1. HfTaMo6 [Amm2]: DFT (r2SCAN) L* 82, CIELAB a* (+ red, − green) -1, b* coordinate in CIELAB colour space 1, CIELAB chroma 2
2. FeRh5Zn2B2 [P4/mbm]: DFT (r2SCAN) volume per atom 12.3 Å³/atom
3. Nb6IrGa [Pm-3]: DFT (r2SCAN) 4d orbital population per Nb atom (occupied states) 4.2, niobium 4d band centre (filled states only, Fermi level at zero) -2.28 eV, 5d orbital population per Ir atom (occupied states) 7.7, iridium 5d band centre (filled states only, Fermi level at zero) -3.68 eV, 4s orbital population per Ga atom (occupied states) 1.0, gallium 4s band centre (filled states only, Fermi level at zero) -7.34 eV
4. MgHf4Te8 [R-3m]: r2SCAN+rVV10 dip position in the reflection spectrum 460 nm, reflectance at the dip minimum 23 %
5. InPSe2S2 [C2]: r2SCAN+rVV10 bulk-to-shear modulus ratio 1.84, longitudinal sound velocity 3.30 km s⁻¹, transverse wave speed c_T 1.85 km s⁻¹, average speed of sound 2.06 km s⁻¹, T_D 207 K, minimum lattice thermal conductivity 0.44 W/(m·K)
6. WCrMn [Imma]: DFT (r2SCAN) rigidity modulus 102 GPa, tensile modulus 268 GPa, Poisson's ratio 0.31, ρ 12.5 g cm⁻³, hydrostatic bulk modulus 232 GPa, universal anisotropy 0.24
7. C17H15NO2S [P-1]: r2SCAN+rVV10 electric field gradient (EFG) V_zz at nitrogen nuclei -6.72 ×10²¹ V/m², η_Q(N) 0.50, absolute value of eQV_zz/h at the nitrogen nucleus 3.32 MHz, maximum nitrogen nuclear quadrupole resonance (NQR) frequency 2.91 MHz, electric field gradient (EFG) V_zz at sulfur nuclei -25.0 ×10²¹ V/m², η_Q(S) 0.69
8. DyCuAl [P-62m]: DFT (r2SCAN) plasma frequency ω_p 3.76 eV, rms electron group velocity at E_F 4.04 ×10⁵ m/s, resistivity–mean free path product (ρλ) 15.1 ×10⁻¹⁶ Ω m², minimum plasma energy ħω_p 3.40 eV, maximum plasma energy ħω_p 4.39 eV, resistivity × MFP along the best axis 11.7 ×10⁻¹⁶ Ω m²